## am-InGaZnO4, In atom (bonded to 5 O; 3.49 Å from the defect) at an O vacancy (charge +2; the missing O was bonded to 2 Ga and 1 Zn; nearest metals Zn at 1.6 Å, Ga at 2.3 Å, Ga at 2.3 Å, Ga at 2.6 Å and Ga at 3.2 Å)
HSE06 on r²SCAN geometries results
remark: such values missed their lab check, which had only other elements; a learned potential made the glass
indium-115 quadrupolar coupling C_Q: 155 MHz

## a-SiO2 (4.1 OH/nm²), reaction O-H* + Ru(EtCp)2 → O-Ru(EtCp)* + EtCpH (Ru(EtCp)2 = bis(ethylcyclopentadienyl)ruthenium) at a full inhibitor layer of 1,2,4-triazole (bound by triazole + OH* → C2H2N3* + H2O; 3.4 per nm²), surface cell area 1.45 nm², p = 10 Pa
transition-state theory on ωB97M-V//r²SCAN+rVV10 results
remark: not checked against measurements; from a constrained structure, not a true saddle; one patch of a glass that a learned potential made; the final products' energy is unknown; the slab has a lower form; with estimated vibrations
log10(r_net / s⁻¹) per site at 150 °C, competing reactions neglected: -68.9
log10(r_net / s⁻¹) per site at 250 °C, competing reactions neglected: -56.4
log10(r_net / s⁻¹) per site at 350 °C, competing reactions neglected: -47.9